formula	system	functional	remark	result
amorphous In-Ga-O with In:Ga = 1:1	In atom (with a share of the trapped electrons; neighbours O at 2.18, 2.22, 2.31, 2.40 and 2.51 Å; nearest metal Ga at 2.86 Å; 1.98 Å from the defect) at an O vacancy with one H 2.1 Å away (charge -1; as H on metal; the missing O was bonded to 2 In and 1 Ga; the metals nearest to the vacant site are Ga at 1.6 Å, In at 2.0 Å, In at 2.2 Å, In at 3.7 Å and Ga at 3.7 Å)	LAK on r2SCAN geometries	such values missed their lab check, which had only other elements; a learned potential made the glass; it may ionize in a larger cell; metals trap two of the electrons, and in HSE06 such forms are almost never as stable as charge +1	C_Q(¹¹⁵In) 299 MHz; asymmetry ηQ of the quadrupole coupling tensor 0.23
amorphous In-Ga-Zn-O (In:Ga:Zn = 1:3:6)	In atom (bonded to 5 O at 2.06 to 2.18 Å), defect-free, quenched sample 7	r2SCAN	such values missed their lab check, which had only other elements; a learned potential made the glass; the sign means little, as η is near 1	C_Q(¹¹⁵In) 84 MHz; asymmetry ηQ of the quadrupole coupling tensor 0.98
amorphous In-Ga-Zn oxide (In:Ga:Zn = 4:1:1)	In atom (bonded to 5 O; 3.33 Å from the defect) at an O vacancy (charge 0; the missing O was bonded to 2 In and 1 Ga; nearest metals Ga at 1.6 Å, In at 1.8 Å, In at 2.5 Å, In at 3.3 Å and In at 3.5 Å)	LAK on r2SCAN geometries	such values missed their lab check, which had only other elements; a learned potential made the glass	C_Q(¹¹⁵In) -239 MHz
InGaZnO4 quenched into the amorphous state at 3 K ps⁻¹	In atom (bonded to 5 O; 2.90 Å from the defect) at an O vacancy (charge +2; the missing O was bonded to 1 Ga and 2 Zn; nearest metals Zn at 2.1 Å, Ga at 2.1 Å, Zn at 2.9 Å, In at 2.9 Å and Ga at 3.1 Å)	LAK on r2SCAN geometries	such values missed their lab check, which had only other elements; a learned potential made the glass; includes a lasting rearrangement of the glass	C_Q(¹¹⁵In) 168 MHz